Calculated properties

We ran rev-vdW-DF2 on the reaction MoHCp(CO)3(g) + 5 HCOOH(g) → Mo(s) + 13 CO(g) + 8 H2(g) (remark: this method missed its lab check, putting depositions too far uphill) and found that its ΔE_rxn (electronic) is 14.55 eV, its thermodynamic driving force as ΔG of reaction at 200 °C, each gas at 1 bar is 2.40 eV, its thermodynamic driving force as ΔG of reaction at 300 °C, each gas at 1 bar is 0.31 eV and its thermodynamic driving force as ΔG of reaction at 400 °C, each gas at 1 bar is -1.78 eV. When the reaction Co(CO)3(NO)(g) + 3/2 Al(CH3)2Cl(g) → CoAl(s) + 1/2 AlCl3(g) + HCN(g) + 4 CO(g) + 2 H2(g) + CH4(g) is calculated with RPBE//rev-vdW-DF2 (remark: this method missed its lab check, putting depositions too far uphill), the ΔE_rxn (electronic) is 2.41 eV, the thermodynamic driving force as ΔG of reaction at 200 °C, each gas at 1 bar is -1.60 eV, the thermodynamic driving force as ΔG of reaction at 300 °C, each gas at 1 bar is -2.32 eV and the thermodynamic driving force as ΔG of reaction at 400 °C, each gas at 1 bar is -3.02 eV. We ran RPBE//rev-vdW-DF2 on the reaction Ru(PhEt)(chd)(g) + 5/2 CH3OH(g) → Ru(s) + 7 C2H4(g) + 5/2 CO(g) (PhEt: ethylbenzene, chd: 1,3-cyclohexadiene) (remark: this method missed its lab check, putting depositions too far uphill) and found that its ΔE_rxn (electronic) is 3.69 eV, its thermodynamic driving force as ΔG of reaction at 200 °C, each gas at 1 bar is -1.75 eV, its thermodynamic driving force as ΔG of reaction at 300 °C, each gas at 1 bar is -2.75 eV and its thermodynamic driving force as ΔG of reaction at 400 °C, each gas at 1 bar is -3.75 eV. We ran r2SCAN+rVV10//rev-vdW-DF2 on the reaction 3 Ir(CH2CHCH2)3(g) + SiH2Cl2(g) → Ir3Si(s) + 9/2 CH3CHCH2(g) + 9/2 CH2CCH2(g) + 2 HCl(g) (remark: this method missed its lab check, putting depositions too far uphill) and found that its ΔE_rxn (electronic) is 2.09 eV, its thermodynamic driving force as ΔG of reaction at 200 °C, each gas at 1 bar is -4.34 eV, its thermodynamic driving force as ΔG of reaction at 300 °C, each gas at 1 bar is -5.57 eV and its thermodynamic driving force as ΔG of reaction at 400 °C, each gas at 1 bar is -6.79 eV. We ran r2SCAN+rVV10//rev-vdW-DF2 on the reaction 3 Rh(CH2CHCH2)(CO)2(g) + 2 Si2H6(g) → Rh3Si4(s) + 3 CH3CHCH2(g) + 6 CO(g) + 9/2 H2(g) (remark: this method missed its lab check, putting depositions too far uphill) and found that its ΔE_rxn (electronic) is -4.05 eV, its thermodynamic driving force as ΔG of reaction at 200 °C, each gas at 1 bar is -9.21 eV, its thermodynamic driving force as ΔG of reaction at 300 °C, each gas at 1 bar is -10.23 eV and its thermodynamic driving force as ΔG of reaction at 400 °C, each gas at 1 bar is -11.23 eV. We ran r2SCAN+rVV10//rev-vdW-DF2 on the heterogeneous reaction Rh(CH2CHCH2)(CO)2(gas) + 4 O2(gas) → Rh(solid) + 5 CO2(gas) + 5/2 H2(gas) (remark: this method missed its lab check, putting depositions too far uphill) and found that its ΔE_rxn (electronic) is -16.86 eV, its thermodynamic driving force as ΔG of reaction at 200 °C, each gas at 1 bar is -18.18 eV, its thermodynamic driving force as ΔG of reaction at 300 °C, each gas at 1 bar is -18.40 eV and its thermodynamic driving force as ΔG of reaction at 400 °C, each gas at 1 bar is -18.62 eV. When the decomposition of Ni(PF3)4(g) into Ni(s) and 4 PF3(g) is calculated with r2SCAN+rVV10//rev-vdW-DF2 (remark: this method missed its lab check, putting depositions too far uphill), the ΔE_rxn (electronic) is 2.65 eV, the thermodynamic driving force as ΔG of reaction at 200 °C, each gas at 1 bar is 0.14 eV, the thermodynamic driving force as ΔG of reaction at 300 °C, each gas at 1 bar is -0.33 eV and the thermodynamic driving force as ΔG of reaction at 400 °C, each gas at 1 bar is -0.79 eV. When the reaction 2 IrSi(s) + SiH2I2(g) → 1/2 Ir4Si5(s) + 1/2 SiI4(g) + H2(g) is calculated with r2SCAN+rVV10//rev-vdW-DF2 (remark: not checked against measurements), the ΔE_rxn (electronic) is -0.35 eV, the thermodynamic driving force as ΔG of reaction at 200 °C, each gas at 1 bar is -0.48 eV, the thermodynamic driving force as ΔG of reaction at 300 °C, each gas at 1 bar is -0.50 eV and the thermodynamic driving force as ΔG of reaction at 400 °C, each gas at 1 bar is -0.52 eV. We ran rev-vdW-DF2 on the reaction Ir(acac)(CO)2(g) + 5/2 H2(g) → Ir(s) + 4 CO(g) + 3 CH4(g) (acac: acetylacetonate) (remark: this method missed its lab check, putting depositions too far uphill) and found that its ΔE_rxn (electronic) is 1.27 eV, its thermodynamic driving force as ΔG of reaction at 200 °C, each gas at 1 bar is -1.39 eV, its thermodynamic driving force as ΔG of reaction at 300 °C, each gas at 1 bar is -1.94 eV and its thermodynamic driving force as ΔG of reaction at 400 °C, each gas at 1 bar is -2.48 eV. When the reaction Ru(Me-amd)2(CO)2(g) + 3 [AlH(CH3)2]2(g) → RuAl6(s) + 2 CH3CHNCH3(g) + CH2NH(g) + HCN(g) + 2 CO(g) + 3 H2(g) + 12 CH3(g) (Me-amd: N,N'-dimethylacetamidinate) is calculated with r2SCAN+rVV10//rev-vdW-DF2 (remark: this method missed its lab check, putting depositions too far uphill), the ΔE_rxn (electronic) is 24.56 eV, the thermodynamic driving force as ΔG of reaction at 200 °C, each gas at 1 bar is 11.67 eV, the thermodynamic driving force as ΔG of reaction at 300 °C, each gas at 1 bar is 9.33 eV and the thermodynamic driving force as ΔG of reaction at 400 °C, each gas at 1 bar is 7.02 eV. When the reaction TiF4(g) + 2 Si2H6(g) → TiSi2(s) + 2 SiF2(g) + 6 H2(g) is calculated with optB88-vdW//rev-vdW-DF2 (remark: this method missed its lab check, putting depositions too far uphill), the ΔE_rxn (electronic) is 1.64 eV, the thermodynamic driving force as ΔG of reaction at 200 °C, each gas at 1 bar is -1.32 eV, the thermodynamic driving force as ΔG of reaction at 300 °C, each gas at 1 bar is -1.87 eV and the thermodynamic driving force as ΔG of reaction at 400 °C, each gas at 1 bar is -2.43 eV. When the reaction TiCl4(g) + 3 SiH2Cl2(g) → TiSi(s) + 2 SiCl2(g) + 6 HCl(g) is calculated with RPBE//rev-vdW-DF2 (remark: this method missed its lab check, putting depositions too far uphill), the ΔE_rxn (electronic) is 7.29 eV, the thermodynamic driving force as ΔG of reaction at 200 °C, each gas at 1 bar is 4.56 eV, the thermodynamic driving force as ΔG of reaction at 300 °C, each gas at 1 bar is 4.03 eV and the thermodynamic driving force as ΔG of reaction at 400 °C, each gas at 1 bar is 3.50 eV. When the reaction Ta(CH3O)5(g) + 2 SiH3N(CH3)2(g) → TaSi2(s) + 2 CH3NCH2(g) + 5 CO(g) + 23/2 H2(g) is calculated with optB88-vdW//rev-vdW-DF2 (remark: this method missed its lab check, putting depositions too far uphill), the ΔE_rxn (electronic) is 13.24 eV, the thermodynamic driving force as ΔG of reaction at 200 °C, each gas at 1 bar is 1.50 eV, the thermodynamic driving force as ΔG of reaction at 300 °C, each gas at 1 bar is -0.46 eV and the thermodynamic driving force as ΔG of reaction at 400 °C, each gas at 1 bar is -2.44 eV. When the reaction 31 NiCp2(g) + 12 SiCl4(g) + 55 H2(g) → Ni31Si12(s) + 62 CpH(g) + 48 HCl(g) is calculated with optB88-vdW//rev-vdW-DF2 (remark: this method missed its lab check, putting depositions too far uphill), the ΔE_rxn (electronic) is -9.79 eV, the thermodynamic driving force as ΔG of reaction at 200 °C, each gas at 1 bar is -19.08 eV, the thermodynamic driving force as ΔG of reaction at 300 °C, each gas at 1 bar is -21.93 eV and the thermodynamic driving force as ΔG of reaction at 400 °C, each gas at 1 bar is -24.49 eV. We ran RPBE//rev-vdW-DF2 on the reaction RuCp2(g) → Ru(s) + 15/2 C(s) + 5/2 CH4(g) (remark: this method missed its lab check, putting depositions too far uphill) and found that its ΔE_rxn (electronic) is -3.39 eV, its thermodynamic driving force as ΔG of reaction at 200 °C, each gas at 1 bar is -4.25 eV, its thermodynamic driving force as ΔG of reaction at 300 °C, each gas at 1 bar is -4.41 eV and its thermodynamic driving force as ΔG of reaction at 400 °C, each gas at 1 bar is -4.56 eV. When the reaction Co(iPr-dad)2(g) + Si2H6(g) → CoSi2(s) + 8/3 CH3CCH(g) + 2 CH3CN(g) + C2H4(g) + 2 HCN(g) + 23/3 H2(g) (iPr-dad: 1,4-diisopropyl-1,4-diazabutadiene) is calculated with rev-vdW-DF2 (remark: this method missed its lab check, putting depositions too far uphill), the ΔE_rxn (electronic) is 10.55 eV, the thermodynamic driving force as ΔG of reaction at 200 °C, each gas at 1 bar is -0.52 eV, the thermodynamic driving force as ΔG of reaction at 300 °C, each gas at 1 bar is -2.45 eV and the thermodynamic driving force as ΔG of reaction at 400 °C, each gas at 1 bar is -4.40 eV.